Computed values

PBEsol run on (11-20) BiGaO3 surface (space group No. 148), 7.8 Å slab finished: surface energy per unit area = 0.61 J/m2